Calculated properties

We ran r2SCAN on a (100)-oriented surface of CoTi$_2$S$_4$ [C2/m, #12] (a half layer of Co termination above 2 S) and found that its moment within spheres of topmost atoms (Co) is 1.72 μB.
When migration of the Cu interstitial in monoclinic ZrO$_2$ [P2$_1$/c, #14] (q=+2, unpaired electrons: 1) is calculated with r2SCAN, the migration barrier (in all three dimensions) is 2.97 eV.
We ran r2SCAN on a (11$\bar{1}$)-oriented surface of ordered Hg$_{0.5}$Cd$_{0.5}$O [C2/m, #12] (O termination above HgCd) and found that its surface energy is 0.4 J/m².
When a (001)-oriented surface of K$_2$SbF$_5$ [Cmcm, #63] (2 F termination above K$_2$SbF, from the bulk band edges) is calculated with HSE06, the ionization potential is 7.3 eV.
We ran r2SCAN on a neutral Ta vacancy defect in TiTaC$_2$ [R$\bar{3}$m, #166] (Ta-rich conditions) and found that its unrelaxed formation energy is 6.50 eV and its change of net moment is 0.0 μB.
We ran r²SCAN+rVV10 on a (112)-oriented surface of Ag$_2$CdGeTe$_4$ [I$\bar{4}$, #82] (3 Te termination above Ag$_2$CdGe, from the bulk band edges) and found that its electron affinity is 5.0 eV.
We ran r²SCAN with HSE06 band edges on Eu on Ag's site in AgAl3As2Se2 [P-4m2] (in the growth that favours it most) (remark: further charges may be stable) and found that its formation energy with Fermi level at valence band top (charge +2) is 0.92 eV and its formation energy with Fermi level at valence band top (charge +1) is 0.59 eV.
When a Pm-for-Ba substitution in BaTi$_2$O$_5$ [Pnma, #62] is calculated with r²SCAN with HSE06 band edges (remark: further charges may be stable), the emission width at 300 K (hole capture at charge 0) is 0.62 eV.
We ran HSE06 on a (010)-oriented surface of SrBiO$_2$Br [Cmcm, #63] (Br termination above Sr, from the bulk band edges) and found that its electron affinity is 2.6 eV.
When a neutral In vacancy defect in Bi$_2$In$_4$S$_9$ [P2$_1$/m, #11] (in the indium-rich limit, 2e position at fractional coordinates 0.14, 0.25, 0.68) is calculated with r²SCAN+rVV10, the formation energy is 4.2 eV.
We ran HSE06 on Al on Sn's site next to Ga on Sn's site in rutile SnO2 [P42/mnm] (remark: the host may rearrange around Al_Sn–Ga_Sn(0)) and found that its metastable transition level above valence band (0/-1) is 0.78 eV and its metastable transition level below conduction band (0/-1) is 2.06 eV.
We ran r2SCAN on a (001)-oriented surface of NiPd$_2$ [I4/mmm, #139] (Pd termination above Ni) and found that its work function is 4.9 eV.